[r2SCAN+rVV10] a-SiO2 (normal density, bond-switching model), one CH4 molecule, TS geometry at one supercell's bottleneck, ringed by 7 Si and 7 O atoms and centred 2.22 Å from the nearest atom of the empty host, with a closest H–O contact of 2.11 Å (remark: the glass is a bond-switching model): harmonic wavenumber of the guest with the glass held still (highest mode) = 3320 cm-1, harmonic wavenumber of the guest with the glass held still (2nd highest mode) = 3260 cm-1, harmonic wavenumber of the guest with the glass held still (3rd highest mode) = 3200 cm-1, harmonic wavenumber of the guest with the glass held still (4th highest mode) = 3100 cm-1, harmonic wavenumber of the guest with the glass held still (5th highest mode) = 1600 cm-1, harmonic wavenumber of the guest with the glass held still (6th highest mode) = 1560 cm-1
[rev-vdW-DF2] SiH2Cl adsorbed on Si-terminated tetragonal MoSi2(112) precovered with 4.0 N(CH3)2 per nm², supercell area of 1.24 nm² (remark: this method missed its lab check on clean surfaces; an adsorbed state may be short-lived): change in adsorption energy from the clean surface (positive if weaker) = 0.45 eV
[HSE06 on r2SCAN geometries] amorphous indium gallium zinc oxide with an atomic ratio of In:Ga:Zn = 5:1:6, O atom (bonded to 3 In and 1 Zn at 1.99 to 2.28 Å), quenched structure 1, no defects (remark: such values missed their lab check; a learned potential made the glass): quadrupole coupling C_Q of ¹⁷O = 2.62 MHz
[DD-PBE0] Cl_O defect in a-In-Ga-Zn-O with a cation ratio of In:Ga:Zn = 2:3:1, O site with d(O–Ga) = 1.86 Å, d(O–Zn) = 2.05 Å and d(O–In) = 2.10, 2.30 Å in the defect-free cell, εF at CBM, μ = ½E(Cl2) and ½E(O2) (remark: a learned potential made the glass; not checked against measurements; one site in one model): formation energy (charge +1) = 2.90 eV
[PBEsol at r2SCAN's lattice] Si-I, (C_{Si}–Co_{i}) defect complex, charge 0, C2v symmetry, local vibrational mode: the 3rd highest of 3 found about its light atoms (remark: further local modes may be missing): harmonic wavenumber (64-site cell, one k-point) = 598 cm-1
[ωB97X-D3(BJ)] gaseous PtS2⁺, quartet, rearranged, cation of: platinum disulfide (remark: a ground state's spin is unsure): Hirshfeld charge on the Pt atom = 0.58 e, Hirshfeld charge on each S atom = 0.21 e, Hirshfeld spin population on the Pt atom = 1.16, Hirshfeld spin population on each S atom = 0.92
[ωB97M-V//ωB97X-D3(BJ)] Mn(OAc) + rearranged OAc⁺ + 2e⁻ channel in the electron ionization of gas-phase Mn(OAc)2 (remark: not checked against measurements): thermochemical threshold energy at 0 K = 12.59 eV
[transition-state theory on optB88-vdW//r2SCAN+rVV10] NH2/NH-terminated amorphous Si3N4 (4.3 NH2/nm², 4.3 NH/nm²), reaction N-H* + MoCl5 → N-MoCl4* + HCl at a full inhibitor layer of benzoic acid (bound by PhCOOH + NH2* → C7H5O2* + NH3; 4.3 per nm²), 1.16 nm² periodic slab, gas held at 10 Pa (remark: not checked against measurements; a higher saddle may lie on the way; an unconfirmed saddle; its edge-sharing tetrahedra may be unusually reactive; one patch of a glass that a learned potential made; the by-product is still bonded; the slab has a lower form; with estimated vibrations): log10 of the reverse rate constant in s⁻¹ (400 °C) = 10.0
[HSE] monoclinic HfO2, Cu_{i}, charge +2, spin 1/2, about Ci symmetry, nucleus: Hf with 7 O at 2.03 to 2.25 Å, 3.78 Å from the atom with the most spin, mean of 2 alike (remark: hardly checked against measurements for such a metal; the isotropic part lacks core polarization): principal ¹⁷⁷Hf hyperfine value (smallest in size) = 1.02 MHz, principal ¹⁷⁷Hf hyperfine value (middle in size) = 1.05 MHz, principal ¹⁷⁷Hf hyperfine value (largest in size) = 2.84 MHz
[r2SCAN-D4//PBE0-D3(BJ)] gas-phase reaction VCp2 → VCp + Cp (remark: not checked against measurements): bond dissociation enthalpy at 298 K = 486.5 kJ/mol
[rev-vdW-DF2] Si2Cl6 adsorbed at the bare (110) facet of NiAl, coverage 1.08 per nm², reacted: split into Si2Cl5 (on Ni) and Cl (on Al and Ni), 1 Si-Cl bond opened (remark: the same calculation in r2SCAN+rVV10 missed its lab check; other products may be lower): reactive adsorption energy from the gas (negative if exothermic) = -1.69 eV
[r2SCAN ΔSCF on HSE06 geometries] commensurately strained Al0.25Ga0.75N on (0001) GaN, N atom (bonded to 1 Al at 1.91 Å and 3 Ga at 1.95 to 1.96 Å; 3.9 Å from the defect's centre; 3.5 Å into the Al0.25Ga0.75N from the interface at the Ga face (0001) of GaN) at interstitial H (charge -1; 2.3 Å into the Al0.25Ga0.75N from the interface at the Ga face (0001) of GaN) in a stack (remark: atoms' shifts narrowly missed their lab check; one small model of the interface; the alloy is an ordered stand-in): core-level N 1s binding-energy shift (relative to the same atom without the defect) = -0.28 eV
[ωB97M-V//ωB97X-D3(BJ)] gaseous InH2(NHMe), name: dihydrido(methylamido)indium: change in the cation's energy on relaxing from the neutral's geometry = -0.54 eV
[r2SCAN-D4//ωB97X-D3(BJ)] dissociative electron attachment to gas-phase Mo(CO)2(NH3) producing Mo(CO)2⁻ and NH3 (remark: not checked against measurements; a ground state's spin is unsure): thermochemical threshold energy at 0 K = -0.18 eV
[LAK + Landauer transport] fcc-Rh bicrystal with interstitial C at the asymmetric Σ27 (1 -4 1)/(-11 -4 5) interface, 35.4° misorientation, stability rank 1 (of 129 sites, from the most stable down) by ML interatomic potential, 1.09 solute atoms per nm² of area (remark: the same calculation in r2SCAN missed its lab check on pure metals' clean boundaries): specific resistance added to the clean boundary's = 0.024 fΩ m², specific resistance = 0.456 fΩ m², mean electron reflection probability (incident from the (1 -4 1) grain) = 52.3 %, mean electron reflection probability (incident from the (-11 -4 5) grain) = 51.8 %, Landauer conductance per area = 1.140 ×10¹⁵ S/m²
[B3LYP-D4/C-PCM] fourth transition state in the aqueous cleavage of the Si-O bond of SiF3-OSiH3 (a cluster model of SiO2) by OH⁻ with N(CH3)4⁺, 3 further explicit waters, etchant at 1 mol/L, its parts already together, associative path; at this point: Si-O breaks: Si-O distance (bond to the leaving group) = 2.407 Å, magnitude of the imaginary frequency = 65 cm-1
[r2SCAN+rVV10//rev-vdW-DF2] CCHCHCCCHCC/Ir(211) adsorption system (remark: the same calculation in rev-vdW-DF2 missed its lab check): formation energy (against CH4(g) and H2(g)) = 9.71 eV
[transition-state theory with Eckart tunneling on PW6B95-D3(BJ)//ωB97X-D3(BJ)] bimolecular gas-phase exchange IrF6 + SiH2I2 → IrF5I + SiH2FI (remark: not checked against measurements; in ωB97M-V at 300 °C it's limited by collisions, so only an upper bound; one step's saddle wasn't found in DFT; overstated, as the saddle lies below the reactants; strong spin-orbit coupling is left out): log10 of the rate constant in cm³ molecule⁻¹ s⁻¹ (100 °C, high-pressure limit) = -9.7, log10 of the rate constant in cm³ molecule⁻¹ s⁻¹ (200 °C, high-pressure limit) = -9.7, log10 of the rate constant in cm³ molecule⁻¹ s⁻¹ (300 °C, high-pressure limit) = -9.7, log10 of the rate constant in cm³ molecule⁻¹ s⁻¹ (400 °C, high-pressure limit) = -9.8
[optB86b-vdW] a parallel bilayer of HfS2 on H-MoTe2 in AbA BcA stacking, sites lettered from the bottom, anions in capitals, strained to a common lattice (remark: not checked against measurements; rough, as the gap is nearly or fully closed): valence band maximum relative to the vacuum above = -5.399 eV, conduction band minimum relative to the vacuum above = -5.389 eV
[LAK on r2SCAN geometries] glassy InGaZnO4, O atom (bonded to 3 In and 1 Zn at 1.89 to 2.27 Å), quenched structure 8, no defects (remark: such values missed their lab check; a learned potential made the glass): quadrupole coupling C_Q of ¹⁷O = 2.03 MHz
[RPBE + harmonic transition-state theory on rescaled rev-vdW-DF2 geometries and vibrations] inward diffusive transport of hydrogen at the stepped (321)-oriented Mo surface, the most weakly bound atom of an adsorbed layer of 10.8 H atoms/nm² (6 per cell), with the others left on the surface, from its most stable site on the surface to that up to 2.15 Å deep, no tunneling (remark: not checked against measurements; a lower route may have been missed): log10 of the rate constant in s⁻¹ (200 °C) = -1.3, log10 of the rate constant in s⁻¹ (300 °C) = 1.2, log10 of the rate constant in s⁻¹ (400 °C) = 3.0
[r²SCAN] TaN (P-6m2, #187), He_{i} migration (remark: not checked against measurements): migration barrier for diffusion in three dimensions (without zero-point energy) = 2.56 eV, migration barrier for diffusion in three dimensions (with zero-point energy) = 2.54 eV
[RPBE//r2SCAN+rVV10] initially bare InP(110), after adsorbing 10.9 Cl per nm², removal of one surface atom as InCl2(g), 1.47 nm² cell (remark: not checked against measurements; a rebuilt layer, which a real surface needn't reach; an upper bound): removal energy (at the easiest site found, with any ligands taken from the surface) = 1.74 eV
[r2SCAN+rVV10] Y-doped antipolar orthorhombic Pbca Hf0.5Zr0.5O2 with 18.8% Y on the cation sites and 4.69% charge-compensating O vacancies on the O sites, 0 GPa, Hf13Zr13Y6O61 quasirandom supercell, single configuration (remark: the antipolar phase is strongly distorted; a more distorted form of the stress-free antipolar phase is lower): shortest edge of the pseudocubic cell = 5.099 Å, middle edge of the pseudocubic cell = 5.144 Å, longest edge of the pseudocubic cell = 5.219 Å
[r2SCAN on HSE06 geometries] cubic Y2O3, O_{i}, charge -1, spin 1/2, about C1 symmetry, nucleus: Y with 7 O at 2.26 to 2.38 Å, 2.26 Å from the atom with the most spin, mean of 2 alike (remark: this charge is never the stable one): net spin on the atom (in its Voronoi cell) = -0.007 electrons
[r2SCAN+rVV10] Dy-doped antipolar orthorhombic Pbca ZrO2 with 6.25% Dy on the cation sites and 1.56% charge-compensating O vacancies on the O sites, 0 GPa, Zr30Dy2O63 quasirandom supercell, single configuration: effective coordination number of Dy = 6.4, mean bond length of Dy = 2.270 Å, effective coordination number of Zr = 6.7, mean bond length of Zr = 2.147 Å, effective coordination number of O = 3.4, mean bond length of O = 2.150 Å
[ωB97M-V//ωB97X-D3(BJ)] the gas-phase dissociative ionization e⁻ + MoOCl(OMe) → MoO(OMe)⁺ + Cl + 2 e⁻ (remark: not checked against measurements): thermochemical threshold energy at 0 K = 11.96 eV
[transition-state theory on optB88-vdW//r2SCAN+rVV10 (no better than guessing on published processes)] adsorbate-free Mo(110) against non-crystalline Si3N4 with 4.3 NH2 and 4.3 NH per square nanometre, initial uptake of tetrakis(dimethylamido)molybdenum after the inhibitor (dimethylamino)trimethylsilane (100 Pa; a full layer wherever it stays), at 10 Pa precursor (remark: r2SCAN+rVV10 missed its lab check on sticking probabilities; first steps on ideal surfaces, not a film's selectivity; one patch of a glass that a learned potential made; the reference surface relaxed to a lower form; the slab has a lower form; this approach missed its lab check on selectivity; uptake on Mo(110) may be too high): log10 of the uptake rate on Mo(110) over that on Si3N4 (150 °C) = -12.9, log10 of the uptake rate on Mo(110) over that on Si3N4 (250 °C) = -10.9, log10 of the uptake rate on Mo(110) over that on Si3N4 (350 °C) = -9.5
[a collision-limit estimate on r2SCAN-D4//PBE0-D3(BJ)] gas-phase reaction GeCl2(NCMe) → GeCl2 + MeCN, NCMe: acetonitrile (remark: not checked against measurements): log10 of an upper bound on the high-pressure rate constant in s⁻¹ (200 °C) = 11.2, log10 of an upper bound on the high-pressure rate constant in s⁻¹ (300 °C) = 12.1, log10 of an upper bound on the high-pressure rate constant in s⁻¹ (400 °C) = 12.8
[rev-vdW-DF2] an 8-layer stack of WSe2 in AbA BcB CaC AbA BcB CaC AbA BcB stacking, sites lettered from the bottom, anions in capitals (remark: not checked against measurements): spacing between the facing atomic planes of layers 7 and 8 (from the bottom) = 3.182 Å
[ωB97M-V//ωB97X-D3(BJ)] product complex of the gas-phase abstraction Ni(dmap)2 + OH → Ni(CH3N(CH3)CH2C(CH3)O)(dmap) + H2O, doublet; dmap: 1-dimethylamino-2-propoxide (remark: not checked against measurements): enthalpy at 298 K relative to the separated reactants = -209.3 kJ/mol
[r2SCAN + SOC] SnCuLa (P6_3/mmc, #194), r2SCAN-optimized geometry: mean Fermi velocity = 5.12 ×10⁵ m/s